According to transition-state theory on optB88-vdW//r2SCAN+rVV10, MoO2Cl2 adsorbed on a full inhibitor layer of aniline (bound by aniline → C6H6N* + ½ H2; 3.5 per nm²), less one molecule per cell, on W(110) surface covered by half a monolayer of oxygen on triply coordinated sites in a (2×1) pattern (A = 1.70 nm², P = 10 Pa) (remark: not checked against measurements; with estimated vibrations) has a log10(equilibrium coverage) of the molecularly adsorbed species at 400 °C, as a fraction of sites and with reactions neglected of 0.0. According to transition-state theory on r2SCAN+rVV10, MoCl5 adsorbed on Si0.5Ge0.5(100) with OH on each dimer's Si and H on its Ge, on alternate sides of the row (A = 1.22 nm², P = 10 Pa) (remark: not checked against measurements; one random arrangement of the alloy) has a log10(equilibrium coverage) of the molecularly adsorbed species at 250 °C, as a fraction of sites and with reactions neglected of 0.0. According to transition-state theory on optB88-vdW//r2SCAN+rVV10, HfCl4 adsorbed on a full inhibitor layer of p-toluidine (bound by toluidine + OH* → C7H8N* + H2O; 4.2 per nm²) on amorphous HfO2 with 6.7 OH per nm² (1.19 nm² cell, gas at 10 Pa) (remark: not checked against measurements; one patch of a glass that a learned potential made; with estimated vibrations) has a log10(equilibrium coverage) of the molecularly adsorbed species at 250 °C, as a fraction of sites and with reactions neglected of -8.3. At the transition-state theory on r2SCAN+rVV10 level, H2 adsorbed on a full inhibitor layer of butylphosphonic acid (bound by BuPO3H2 + H* → PC4H10O3* + H2; 5.1 per nm²) on Si(100)-(2×1), with one H on each dimer atom (1.18 nm² cell, gas at 10 Pa) (remark: this method missed its lab check on layers' densities and losses) shows a log10(equilibrium coverage) of the molecularly adsorbed species at 250 °C, as a fraction of sites and with reactions neglected of -7.2. At the transition-state theory on rev-vdW-DF2//r2SCAN+rVV10 level, bis(ethylcyclopentadienyl)ruthenium adsorbed on a full inhibitor layer of octylphosphonic acid (bound by OctPO3H2 → PC8H18O3* + ½ H2; 5.7 per nm²) on Ru(0001) (clean surface) (A = 1.57 nm², P = 10 Pa) (remark: not checked against measurements; with estimated vibrations) shows a log10(equilibrium coverage) of the molecularly adsorbed species at 250 °C, as a fraction of sites and with reactions neglected of -10.8. According to transition-state theory on r2SCAN+rVV10, HfI4 adsorbed on a full inhibitor layer of butylphosphonic acid (bound by BuPO3H2 → PC4H10O3* + ½ H2; 5.4 per nm²) on Cu(111) (clean surface) (A = 1.48 nm², P = 10 Pa) (remark: not checked against measurements; with estimated vibrations) has a log10(equilibrium coverage) of the molecularly adsorbed species at 250 °C, as a fraction of sites and with reactions neglected of -11.3. According to transition-state theory on optB88-vdW//r2SCAN+rVV10, TiBr4 adsorbed on a full inhibitor layer of aniline (bound by aniline → C6H6N* + ½ H2; 4.5 per nm²) on clean TiN(100) (A = 1.78 nm², P = 10 Pa) (remark: not checked against measurements; with estimated vibrations) has a log10(equilibrium coverage) of the molecularly adsorbed species at 400 °C, as a fraction of sites and with reactions neglected of -9.6. According to transition-state theory on rev-vdW-DF2//r2SCAN+rVV10, HfCl4 adsorbed on a full inhibitor layer of phenylphosphonic acid (bound by PhPO3H2 + OH* → PC6H6O3* + H2O; 3.4 per nm²), less one molecule per cell, on amorphous SiO2 with 4.1 OH per nm² (1.45 nm² cell, gas at 10 Pa) (remark: not checked against measurements; one patch of a glass that a learned potential made; the slab has a lower form; with estimated vibrations) has a log10(equilibrium coverage) of the molecularly adsorbed species at 250 °C, as a fraction of sites and with reactions neglected of 0.0. At the transition-state theory on HSE06-D3(BJ)//r2SCAN+rVV10 level, tricarbonyl(trimethylenemethane)ruthenium adsorbed on a full inhibitor layer of 3-hexyne (bound by hexyne + H* → C6H11*; 2.8 per nm²) on wurtzite CoO(0001) with 5.7 bridging OH per nm² (a model of native cobalt oxide) (A = 1.40 nm², P = 10 Pa) (remark: not checked against measurements; with estimated vibrations) shows a log10(equilibrium coverage) of the molecularly adsorbed species at 250 °C, as a fraction of sites and with reactions neglected of -10.9. According to transition-state theory on HSE06-D3(BJ)//r2SCAN+rVV10, H2 adsorbed on amorphous Al2O3 with 7.2 OH per nm², carrying the product of O-H* + RuCp2 → O-Ru(C5H5)* + CpH (1.11 nm² cell, gas at 10 Pa) (remark: not checked against measurements; a bond of the adsorbed molecule is much longer than in the gas; one patch of a glass that a learned potential made; the slab has a lower form) has a log10(equilibrium coverage) of the molecularly adsorbed species at 250 °C, as a fraction of sites and with reactions neglected of -9.6. According to transition-state theory on r2SCAN+rVV10, (cyclopentadienyl)trimethoxohafnium adsorbed on clean c-TaN(100), distorted (A = 1.54 nm², P = 10 Pa) (remark: not checked against measurements; a structure isn't fully relaxed; the ideal slab's distortion is peculiar to this cell) has a log10(equilibrium coverage) of the molecularly adsorbed species at 250 °C, as a fraction of sites and with reactions neglected of 0.0. At the transition-state theory on HSE06-D3(BJ)//r2SCAN+rVV10 level, HfCl4 adsorbed on a full inhibitor layer of 3-hexyne (bound by hexyne + H* → C6H11*; 2.7 per nm²) on a-WO3 with 4.1 OH/nm² (W native oxide model) (A = 1.46 nm², P = 10 Pa) (remark: not checked against measurements; one patch of a glass that a learned potential made; with estimated vibrations) shows a log10(equilibrium coverage) of the molecularly adsorbed species at 250 °C, as a fraction of sites and with reactions neglected of -8.1.